Simulation summary

PBEsol ΔSCF on HSE06 geometries predicts that an O atom (bonded to 2 Si at 1.62 to 1.68 Å with an angle of 118°; 3.1 Å from the defect's centre; 4.0 Å into the amorphous SiO2 from the interface at the Si face (0001) of 4H-SiC) at interstitial H (charge +1; 1.4 Å into the amorphous SiO2 from the interface at the Si face (0001) of 4H-SiC) in a stack of nitrided SiO2 on the 4H-SiC{0001} faces (remark: atoms' shifts narrowly missed their lab check; one small model of the interface) has an O 1s chemical shift relative to the same atom in the absence of the defect of 0.84 eV, an initial-state part of the defect-induced O 1s BE shift (same atom, with vs. without the defect) of 0.88 eV and a ΔEB^final(O 1s), screening term only, vs. the same atom without the defect of -0.04 eV.

PBEsol ΔSCF on r2SCAN geometries predicts that a defect pair of La incorporated on the Zr sublattice and Y incorporated on the Zr sublattice in HfZrO4 (HZO) [Pc] (polar orthorhombic phase, Hf and Zr in alternate (001) planes, charge 0, atom: O with 1 O at 1.50 Å, 1 Zr at 2.20 Å, 1 Y at 2.32 Å and 1 Hf at 2.38 Å, 2.3 Å from the defect) (remark: such values missed their lab check; less sure, as charge may have moved towards the hole) has an O 1s XPS chemical shift vs. the equivalent site in the defect-free crystal of 2.71 eV and a ΔEB(O 1s) relative to the perfect-crystal O site average of 2.48 eV.